La3Au3As2PH3 (R3, no. 146) by PET-OMat-S+D3(BJ) (machine-learned potential) -> shear modulus (VRH average) 45.95 GPa, isotropic Young's modulus in the Voigt–Reuss–Hill (VRH) scheme 117.5 GPa, ω_max(Γ) of the simulation cell 1224 cm^-1, enthalpy of mixing ΔH_mix from the P3m1 end members LaAuAsH and LaAuPH -2.626 meV per atom, Poisson's ratio ν_H in the Hill approximation 0.278, longitudinal sound velocity v_l (polycrystalline) 4.021 km s⁻¹